Calculated properties

Formula; Space group; Theory; Remark; Result
CsPb₂NiCl₈; #2; HSE06; -; calculated band gap Eg 0.06 eV
Ba₂ZnGe₃; #194; r2SCAN; metallic, and in good metals electrons carry most of the heat; "Pugh's ratio B/G 1.53; compressional wave velocity 3.97 km/s; shear wave velocity 2.35 km/s; average speed of sound 2.60 km/s; TD 256 K; minimum lattice thermal conductivity κ_min 0.53 W/mK"
Zr₂RhAu; #38; r2SCAN; -; "principal EFG component Vzz at the Rh site 5.83 ×10²¹ V/m²; Rh quadrupolar asymmetry parameter ηQ 0.88"
Fr₂NpCl₆; #225; r2SCAN+rVV10; -; "effective valence band density of states (300 K) 1.1e+21 cm^-3; splitting between the top valence band and the next same-spin band 0.00 eV; energy offset to the valence-band maximum of the other spin channel 1.25 eV"